First-principles data

rhombohedral Li2HfTeO6 (R3, rhombohedral) was studied in DFT (r2SCAN), where its hole effective mass mh* in the (001) plane equals 3.8 m_e and its hole mass parallel to the c-axis equals 3.0 m_e.
Within DFT (r2SCAN), orthorhombic LiTl3F4 (Pmn21, orthorhombic) is found to have a hole mass parallel to the c-axis of 1.2 m_e, a hole effective mass along [010] of 3.9 m_e and a hole effective mass along [100] of 5.6 m_e.
monoclinic RbCrP2O5S2 (C2, monoclinic) was studied in DFT (r2SCAN), where its hole effective mass along [010] equals 2.3 m_e, its hole effective mass at 5 degrees from the direction perpendicular to the bc plane equals 5.5 m_e and its valence-band hole effective mass at an angle of 5° to c equals 32 m_e.
monoclinic BaLaCdTaO6 (Cm, monoclinic) was studied in DFT (r2SCAN), where its hole effective mass along [010] equals 0.86 m_e, its valence-band hole effective mass at an angle of 4° to c equals 0.94 m_e and its hole effective mass at 4 degrees from the direction perpendicular to the bc plane equals 23 m_e.
orthorhombic RbOsCl2F6 (Pmmn, orthorhombic) was studied in r2SCAN+rVV10, where its hole effective mass along [100] equals 15 m_e, its hole effective mass along [010] equals 26 m_e and its hole mass parallel to the c-axis equals 45 m_e.
Within r2SCAN+rVV10, monoclinic Ag2HgIBr3 (Cm, monoclinic) is found to have a valence-band hole effective mass at an angle of 8° to c of 1.0 m_e, a hole effective mass along [010] of 1.9 m_e and a hole effective mass at 8 degrees from the direction perpendicular to the bc plane of 2.0 m_e.
Within r2SCAN+rVV10, orthorhombic La3BiO4Br4 (Pmm2, orthorhombic) is found to have a hole effective mass along [100] of 1.9 m_e, a hole effective mass along [010] of 3.6 m_e and a hole mass parallel to the c-axis of 8.7 m_e.
orthorhombic stannous oxide (SnO) (Cmce, orthorhombic) was studied in r2SCAN+rVV10, where its hole mass parallel to the c-axis equals 0.33 m_e, its hole effective mass along [100] equals 1.8 m_e and its hole effective mass along [010] equals 4.9 m_e.